compound	case	method	remark	result
indium zinc oxide (amorphous, 2 In per 1 Zn)	O atom (bonded to 3 In and 1 Zn at 1.91 to 2.64 Å), defect-free, melt-quenched sample 6	r²SCAN	such values missed their lab check; a learned potential made the glass	quadrupole coupling C_Q of ¹⁷O 3.64 MHz; field-gradient asymmetry η 0.50
indium zinc oxide (amorphous, 1 In per 2 Zn)	O atom (neighbours Zn at 1.83 Å (which has 3 O), Zn at 2.07 Å (4 O), Zn at 2.08 Å (4 O), Zn at 2.09 Å (4 O); 2.38 Å from the defect) at an O vacancy (charge +2; the missing O was bonded to 1 In and 3 Zn; nearest metals Zn at 2.1 Å, Zn at 2.3 Å, In at 2.6 Å, Zn at 2.9 Å and Zn at 2.9 Å)	r²SCAN	such values missed their lab check; a learned potential made the glass	quadrupole coupling C_Q of ¹⁷O 4.15 MHz; field-gradient asymmetry η 0.32
In-Ga-Zn oxide (amorphous, 1:3:6 metal atomic ratio)	O atom (bonded to 2 In and 2 Zn; 3.80 Å from the defect) at an O vacancy holding one H (charge -1; as H on metal; the missing O was bonded to 3 In and 1 Zn; nearest metals In at 2.1 Å, Zn at 2.3 Å, In at 2.4 Å, In at 2.4 Å and In at 3.1 Å)	HSE06 on r²SCAN geometries	such values missed their lab check; a learned potential made the glass; it may ionize in a larger cell; metals trap two of the electrons, and in HSE06 such forms are almost never as stable as charge +1	quadrupole coupling C_Q of ¹⁷O -1.34 MHz
amorphous form of In2O3	O atom (bonded to 3 In; 3.13 Å from the defect) at interstitial H (charge -1; as H on metal; nearest metals In at 1.9 Å, In at 2.0 Å, In at 2.8 Å, In at 3.3 Å and In at 3.6 Å)	HSE06 on r²SCAN geometries	such values missed their lab check; a learned potential made the glass; usually not the lowest form at this charge	quadrupole coupling C_Q of ¹⁷O 5.33 MHz